compound  space group  case  method  remark  result
gallium antimonide (GaSb)  F$\bar{4}$3m  knocked-on gallium atom, bonded to 4 Sb, 144-atom cell at 0 K, kicked about 3° off [-1-1-1], 68° from pointing at a bonded neighbour, on a line that passes 2.3 Å from the Sb atom 4.5 Å ahead, one trajectory after a recoil of 6.31 eV  r²SCAN molecular dynamics  -  number of vacant Ga sites left 1; number of vacant Sb sites left 0.00; number of atoms left out of place (interstitial, shifted or on another element's site) 1; number of atoms that took a like atom's site 0.00; final distance of the struck atom from its site 5.2 Å
dehydrated a-SiO$_{2}$ surface carrying free OH groups (1.4 per nm²) alongside strained, exposed Si atoms  -  Ru atom (bonded to H and 10 C) of intact adsorbed (benzene)(1,3-cyclohexadiene)ruthenium, coverage 0.69 per nm²  r²SCAN ΔSCF on r²SCAN+rVV10 geometries  not checked against measurements; one small patch, and a learned potential made the glass; the surface is metastable, as it has a lower form; less sure for a transition metal in a compound  core-level Ru 3d5/2 binding-energy shift (relative to Ru bonded to 10 C in gaseous Ru(C6H6)(chd)) 2.47 eV; initial-state part of the Ru 3d5/2 shift (relative to Ru bonded to 10 C in gaseous Ru(C6H6)(chd)) 3.02 eV; final-state (screening) part of the Ru 3d5/2 shift (relative to Ru bonded to 10 C in gaseous Ru(C6H6)(chd)) -0.55 eV
monoclinic gallium(III) oxide  -  calcium substituting for gallium next to an oxygen vacancy (Ca$_{\mathrm{Ga}}$–V$_{\mathrm{O}}$), on the O site with 3 Ga neighbours at a mean 1.91 Å and the Ga site with 6 O neighbours at a mean 2.00 Å, net spin 1 μB at charge +2 and 0 μB at charge +1, in a metastable form at charge +2  HSE06  from an extrapolated curve; such values missed their lab check  relaxation energy (charge +2, from the geometry of charge +1) 0.93 eV; Huang Rhys factor (charge +2, from the geometry of charge +1) 26
m-hafnia  -  magnesium substituting for hafnium next to sulfur substituting for oxygen (Mg$_{\mathrm{Hf}}$–S$_{\mathrm{O}}$), charge +1, spin 1/2, on the O site with 3 Hf at a mean 2.08 Å, about C1 symmetry, nucleus: O with 1 S at 1.61 Å, 2 Hf at 2.15 to 2.31 Å and 1 Mg at 2.47 Å, 1.61 Å from the atom with the most spin  DD-PBE0 on HSE06 geometries  this charge is never the stable one  isotropic ¹⁷O hyperfine coupling a -10.4 MHz; axial ¹⁷O hyperfine coupling b (A∥ = a + 2b) -20.3 MHz; quadrupole coupling eQVzz/h of ¹⁷O -8.85 MHz; net spin on the atom (in its Voronoi cell) 0.112 electrons
amorphous Ga-Zn oxide (Ga:Zn = 5:1)  -  O atom (bonded to 2 Ga and 1 Zn at 1.83 to 1.93 Å), defect-free, quenched sample 4  r2SCAN  such values missed their lab check; a learned potential made the glass  quadrupole coupling C_Q of ¹⁷O 4.82 MHz; field-gradient asymmetry η 0.84
interstitial hydrogen close to the interface of amorphous Al$_{2}$O$_{3}$ with the (001) face of In$_{2}$O$_{3}$ in the bixbyite structure  -  2.1 Å into the amorphous Al2O3 from interface 1, bonded to 1 O at charge +1, bonded to 1 Al at charge -1  HSE06  one site in one model; one charge is only metastable; this method missed its lab check  transition level above valence band of bixbyite In2O3 (+1/-1) 4.23 eV; transition level below conduction band of bixbyite In2O3 (+1/-1) -1.63 eV; transition level above valence band of amorphous Al2O3 (+1/-1) 4.32 eV; transition level below conduction band of amorphous Al2O3 (+1/-1) 1.12 eV
sapphire (aluminum oxide)  -  chlorine substituting for oxygen next to magnesium substituting for aluminum (Cl$_{\mathrm{O}}$–Mg$_{\mathrm{Al}}$), charge +1, spin 1/2, about C1 symmetry, nucleus: Al with 5 O at 1.77 to 2.02 Å and 1 Cl at 2.26 Å, 2.02 Å from the atom with the most spin  PBEsol on HSE06 geometries  this charge is never the stable one  net spin on the atom (in its Voronoi cell) -0.003 electrons
diamond (carbon)  -  substitutional silicon impurity next to the carbon self-interstitial (Si$_{\mathrm{C}}$–C$_{\mathrm{i}}$), charge +1, C1 but nearly Cs symmetry, local vibrational mode: the highest of 3, mainly a stretch of C-C  HSE06 at r²SCAN's lattice  -  harmonic wavenumber 1896 cm-1
indium gallium zinc oxide (ZnInGaO$_{4}$)  R3m  niobium substituting for zinc (Nb$_{\mathrm{Zn}}$), ordered model, charge +3, no free-carrier scattering, 1e20 defects/cm³  PBEsol (partly with r²SCAN force constants) + T-matrix and Boltzmann transport  the same calculation in r2SCAN missed its lab check on dopants that give free carriers; the defect's scattering is probably a little low; the real, disordered material conducts heat much less well  mean phonon-defect scattering rate (0.5 THz) 0.059 ns⁻¹; mean phonon-defect scattering rate (1 THz) 1.5 ns⁻¹
wurtzite aluminum nitride  -  gallium substituting for aluminum next to the nitrogen self-interstitial (Ga$_{\mathrm{Al}}$–N$_{\mathrm{i}}$), charge +1, spin 1, about Cs symmetry, nucleus: Ga with 4 N at 1.89 to 1.96 Å, part of the defect, 1.96 Å from the atom with the most spin  r²SCAN on HSE06 geometries  the isotropic part lacks core polarization; in a test radical the isotropic part was over 25% off the all-electron value  isotropic ⁶⁹Ga hyperfine coupling a 53.2 MHz; axial ⁶⁹Ga hyperfine coupling b (A∥ = a + 2b) 11.1 MHz
gas-phase reaction BCl$_{2}$CH$_{3}$ + HCl → BCl$_{3}$ + CH$_{4}$  -  -  ωB97M-V//ωB97X-D3(BJ)  -  Eckart tunneling factor at the highest transition state (100 °C) 2.4; Eckart tunneling factor at the highest transition state (200 °C) 1.7; Eckart tunneling factor at the highest transition state (300 °C) 1.4; Eckart tunneling factor at the highest transition state (400 °C) 1.3
product-side complex on the gas-phase ligand-exchange pathway from YCl$_{3}$ + AlI$_{3}$ to YCl$_{2}$I + AlClI$_{2}$  -  singlet  ωB97X-D3(BJ)  -  Al-Cl distance (bond that the reaction forms) 2.17 Å; Al-Cl Mayer bond order (bond that the reaction forms) 0.93